We ran vdW-DF-C09 on rhombohedral Se4Sn3 in R-3m and found that its density of states within about 0.4 eV of the Fermi level is 0.457 states/eV per atom.

When orthorhombic strontium thioaluminate in Cccm is calculated with r2SCAN, the bulk modulus is 40 GPa.

When a B substitutional on C (site 5 of 6) in trigonal C3HfNbTa in P3m1 (1 in every 24 substituted) is calculated with r²SCAN+SOC (remark: doubtful: it includes the strain energy of another functional's geometry), the substitution energy is 0.48 eV.

When the (010) monoclinic Ga2Ge2O7 surface in C2/m (8.5 Å thick film) is calculated with r2SCAN, the ionization energy is 8.25 eV.

When a P substitutional on S (site 2 of 6) in trigonal ordered WS1.5Te0.5 in P3m1 (1 in every 18 substituted) is calculated with r²SCAN+D3(BJ), the lattice constant a is 3.262 Å, the lattice constant c is 25.27 Å, the mean distance from the doped site to its 3 nearest neighbours is 2.430 Å and the change in volume per atom is -0.865 %.

When Ga3Al3PAs5 in Pm is calculated with r2SCAN, the calculated widest gap near the Fermi level is 1.683 eV and the calculated gap between filled and empty levels is 1.683 eV.

We ran PBEsol on monoclinic GaNaTe2 in C2/m and found that its density of states within about 0.4 eV of the Fermi level is 0.371 states/eV per atom.

When BaZnCl4 in Pbcn is calculated with HSE12, the calculated widest gap near the Fermi level is 6.655 eV and the calculated gap between filled and empty levels is 6.655 eV.

We ran MACE-MPA-0 (machine-learned potential) on a Sn substitutional on Ga (12-fold site) in hexagonal Ga2Ir in P-62m (1 in every 18 substituted) and found that its substitution energy is 0.91 eV.

We ran sX-LDA on monoclinic BBrCl4La4 in C2/m and found that its density of states within about 0.2 eV of the Fermi level is 0.393 states/eV per atom.

We ran HSE06 on a Te substitutional on Se (site 4 of 4) in monoclinic ordered Sn0.25Ge0.75Se2 in C2 (1 in every 24 substituted) and found that its calculated widest gap near the Fermi level is 2.324 eV and its calculated gap between filled and empty levels is 2.324 eV.

When Rh substituting for Si in orthorhombic SiS2 in Ibam (10% Rh) is calculated with rVV10, the calculated widest gap near the Fermi level is 0.861 eV and the calculated gap between filled and empty levels is 0.389 eV.

We ran r²SCAN+SOC on the (110) tetragonal La2Mg surface in P4/mmm (5.3 Å thick film) and found that its density of states within about 0.2 eV of the Fermi level is 1.524 states/eV per atom.

We ran HISS on Sb substituting for Sn in ScZr3Sn2 in P-4m2 (1 in 8) and found that its density of states within about 0.4 eV of the Fermi level is 0.606 states/eV per atom.

We ran HSE06 on the (100) surface of MgSO4 in I41/amd (9.9 Å film) and found that its calculated smallest direct gap is 7.455 eV.

When a neutral Pd vacancy (site 1 of 4) in Pd13Tl9 in P-3m1 (44-atom cell) is calculated with LDA, the density of states within about 0.4 eV of the Fermi level is 0.383 states/eV per atom.